Simulation summary

PrOBr in P4/nmm, Pr interstitial / r²SCAN+rVV10 with HSE06 band edges / zero phonon line (electron capture at charge +3) 2.78 eV / relaxation energy (electron capture at charge +3) 0.63 eV / emission peak if radiative (electron capture at charge +3) 2.15 eV / emission width at 300 K (electron capture at charge +3) 0.47 eV
PtP2O6 in Pmna, O interstitial / DFT-HSE06 (remark: further charges may be stable) / transition level above valence band (0/-1) 1.30 eV / transition level below conduction band (0/-1) 3.09 eV / transition level above valence band (-1/-2) 2.63 eV / transition level below conduction band (-1/-2) 1.76 eV